We ran mBEEF on Hf4NO [P21/c] and found that its density of states within about 0.4 eV of the Fermi level is 0.429 states/eV per atom.
We ran HISS on the (110) surface of AgAlO2 [I-42d] (5.2 Å film) and found that its electron affinity is 3.46 eV.
When cubic LiNbRhIn intermetallic [F-43m, no. 216] is calculated with r2SCAN meta-GGA (remark: doubtful), the electron effective mass is 0.32 m_e.
When a neutral Pt vacancy defect (14-fold site) in trigonal platinum nickel germanide (Pt3Ni4Ge4) [P3m1, no. 156] (33 atoms per supercell) is calculated with r2SCAN meta-GGA, the mean outward shift of the defect site's first shell of neighbours is -0.078 Å and the largest shift of a host atom is 0.479 Å.
When Sc4ZrZn [P4/mmm] is calculated with HSE06 hybrid DFT, the calculated band gap is 0.00 eV.
When trigonal TiSi2C3 [P3m1, no. 156] is calculated with r2SCAN+rVV10 (remark: doubtful), the hole mass (harmonic mean over directions) is 0.775 m_e.
We ran DFT (PBEsol) on rhombohedral BaRhPd2Ga4 intermetallic [R-3m, no. 166] and found that its density of states within about 0.2 eV of the Fermi level is 0.482 states/eV per atom, its shear modulus (Hill average) is 34.13 GPa, its Young's modulus (Hill average) is 90.18 GPa, its elastic constant C11 is 165.3 GPa, its elastic constant C12 is 77.67 GPa and its elastic constant C13 is 48.21 GPa.
We ran r2SCAN meta-GGA on a (100) slab of tetragonal vanadium telluride (VTe4) [P4/mcc, no. 124] (19.1 Å thick) and found that its work function is 4.79 eV.
We ran MS0 on a neutral Ba vacancy defect (14-fold site) in hexagonal Ba4CaInAl5 intermetallic [P-6m2, no. 187] (44 atoms per supercell) and found that its density of states within about 0.4 eV of the Fermi level is 0.617 states/eV per atom.
We ran DFT (PBEsol) on monoclinic barium lead zirconium oxide (Ba2PbZr3O9) [C2, no. 5] and found that its energy of mixing from PbZrO3 and BaZrO3 in the Amm2 structure is 3.005 meV/atom.
When CdZnSnPbAs4 [I-4] is calculated with r2SCAN meta-GGA, the formation energy is -0.16 eV/atom.
We ran vdW-DF3-opt2 on a (110) slab of orthorhombic lanthanum antimonide (La2Sb) [Pnma, no. 62] (8.1 Å thick) (remark: doubtful: it includes the strain energy of another functional's geometry) and found that its surface energy is 0.92 J/m2.